AlIn₂P₂Sb [I4̄m2] by PW91 (remark: doubtful: the gap is so narrow that the bands may be inverted) → average electron effective mass 0.04 m₀
cesium lead fluoride [Pm3̄m], keeping the CsCaF₃ lattice by PBE → average electron effective mass 0.34 m₀
cubic perovskite LAO, (111) biaxial strain, ε_∥ = +2.4%, ε_⊥ = 0 by rSCAN → average electron effective mass 0.58 m₀
zirconium titanate [Pmmm], -1% strain applied along the [001] axis by PBE (remark: doubtful) → average electron effective mass 0.97 m₀
titanium orthosilicate [P3̄m1], external pressure of 4 GPa by PBE → average electron effective mass 1.26 m₀
SnSi₇Ge₈ [P4̄m2] by GLLB-SC → average electron effective mass 0.30 m₀
In5AlP6 [Cm] by r²SCAN → average electron effective mass 0.10 m₀
CdMg₅O₆ [C2/m] by LDA → average electron effective mass 0.32 m₀
Ge₂SbGaS₅ [P3m1] by PBEsol (remark: doubtful: the gap is so narrow that the bands may be inverted) → average electron effective mass 0.27 m₀
GaYN₂ [P3m1], keeping the InGaN₂ lattice by PBE → average electron effective mass 0.18 m₀
Sr2CP2Cl2 [C2/m] by PBE (remark: doubtful) → average electron effective mass 3.75 m₀
Cd₄S₂SeTe [Cm], (001) biaxial strain, ε_∥ = -3%, ε_⊥ = 0 by LDA (remark: doubtful: the gap is so narrow that the bands may be inverted) → average electron effective mass 0.06 m₀
1T-tin diselenide, shear strain of +3.6% between the [11̄00] and [0001] directions by r²SCAN+D3(BJ) (remark: doubtful) → average electron effective mass 0.33 m₀ [experimental value: SnSe2 (P-3m1): electron mass = 0.4 m_e (single crystal, effective mass, n-type, uncertainty 0.2)]
LiKTe [P4/nmm], +3% (001) biaxial strain by LDA → average electron effective mass 0.24 m₀
tetragonal lead(II) oxide by rev-vdW-DF2 → average electron effective mass 0.33 m₀
HfGe₂SiO₈ [C222] by PBE → average electron effective mass 0.44 m₀